First-principles data

Within r²SCAN+rVV10, a freestanding HfO2 membrane with (111) faces and 5 cation layers, derived from the polar oIII polymorph (Pca2_1) (polar axis c, at -1.5% biaxial strain, with 1 × (OH⁻ added on the positive face and H⁺ added on the negative face) per 44 Å² cell) (remark: not checked against measurements; sensitive to the arrangement of H; the k-mesh can miss a band edge) is found to have an electron affinity (from the bulk band edge, polarization's positive face) of 1.95 eV and an electron affinity (from the bulk band edge, polarization's negative face) of 1.64 eV.

Within HSE06 on r²SCAN+rVV10 geometries, a free-standing Hf0.5Zr0.5O2 slab (parent phase: monoclinic P21/c, orientation: (100), cation layers: 6) (Hf and Zr in alternate planes, at +1.5% biaxial strain, bare) (remark: not checked against measurements; the k-mesh can miss a band edge) is found to have an electron affinity (from the bulk band edge, mean of both faces) of 3.33 eV.

Within HSE06 on r²SCAN+rVV10 geometries, a free-standing (010) film of 6 cation layers cut from monoclinic (P21/c) ZrO2 (with 2 H2O taken up on each face per 27 Å² cell) (remark: not checked against measurements; sensitive to the arrangement of H; the k-mesh can miss a band edge) is found to have an electron affinity (from the bulk band edge, face with the higher vacuum level) of 1.57 eV and an electron affinity (from the bulk band edge, face with the lower vacuum level) of 1.02 eV.